First-principles data

Formula & Space group & Theory & Highest polar longitudinal frequency [cm-1] \\
\hline
Zn$_3$Al$_2$Se$_6$ & R3 & DFT (r2SCAN) & 382 \\